Calculated properties

According to r2SCAN, interstitial H in amorphous In-Ga-Zn oxide (In:Ga:Zn = 1:4:1) (charge -1, with H bonded to Ga at 1.58 Å, Ga at 2.12 Å, and 2.67 Å from the nearest O) (remark: a learned potential made the glass; this method's wavenumbers just missed their lab check) has a highest harmonic wavenumber of H of 1838 1/cm and a net atomic charge of H from Bader analysis of -0.43 e. According to r2SCAN, one hydrogen atom at an oxygen vacancy site in amorphous InGaZnO$_{4}$ with a low density of 5.24 g/cm³ (q = -1, d(H–Ga) = 1.59 Å, d(H–Zn) = 1.91 Å, d$_{min}$(H···O) = 2.64 Å) (remark: a learned potential made the glass; this method's wavenumbers just missed their lab check) has a highest harmonic wavenumber of H of 1780 1/cm and a net atomic charge of H from Bader analysis of -0.45 e. According to r2SCAN, amorphous indium zinc oxide (In:Zn = 1:1 in atomic ratio) with interstitial hydrogen (total charge -1, H lying 2.60 Å from the closest O and forming bonds of 1.70, 1.71 and 2.13 Å to Zn) (remark: a learned potential made the glass; this method's wavenumbers just missed their lab check) has a highest harmonic wavenumber of H of 1340 1/cm and a net atomic charge of H from Bader analysis of -0.44 e. At the r2SCAN level, interstitial H in amorphous In-Ga-Zn-O with an In:Ga:Zn atomic ratio of 10:1:1 (q = -1, d(H–Ga) = 1.63 Å, d$_{min}$(H···O) = 2.56 Å) (remark: a learned potential made the glass; this method's wavenumbers just missed their lab check) shows a highest harmonic wavenumber of H of 1617 1/cm and a net atomic charge of H from Bader analysis of -0.46 e. At the r2SCAN level, an H at an O vacancy site in amorphous Ga Zn oxide with Ga and Zn in the atomic ratio 2:1 (q = -1, d(H–Ga) = 1.61 Å, d(H–Zn) = 1.87 Å, d$_{min}$(H···O) = 2.43 Å) (remark: a learned potential made the glass; this method's wavenumbers just missed their lab check) shows a highest harmonic wavenumber of H of 1784 1/cm and a net atomic charge of H from Bader analysis of -0.46 e. According to r2SCAN, amorphous indium zinc oxide (In:Zn = 1:5 in atomic ratio) with interstitial hydrogen (total charge -1, H lying 2.39 Å from the closest O and forming bonds of 1.66, 1.76 and 2.22 Å to Zn) (remark: a learned potential made the glass; this method's wavenumbers just missed their lab check) has a highest harmonic wavenumber of H of 1575 1/cm and a net atomic charge of H from Bader analysis of -0.46 e. At the r2SCAN level, amorphous indium zinc oxide (In:Zn = 2:1 in atomic ratio) with interstitial hydrogen (q = -1, d(H–Zn) = 1.67 Å, d(H–In) = 1.86 Å, d$_{min}$(H···O) = 2.49 Å) (remark: a learned potential made the glass; this method's wavenumbers just missed their lab check) shows a highest harmonic wavenumber of H of 1660 1/cm and a net atomic charge of H from Bader analysis of -0.45 e. According to r2SCAN, an H at an O vacancy site in amorphous In Ga oxide with In and Ga in the atomic ratio 1:1 (+1 charge state, H–Ga bond lengths 1.67 Å and 1.89 Å, shortest H···O distance 2.52 Å) (remark: a learned potential made the glass; this method's wavenumbers just missed their lab check) has a highest harmonic wavenumber of H of 1542 1/cm and a net atomic charge of H from Bader analysis of -0.48 e.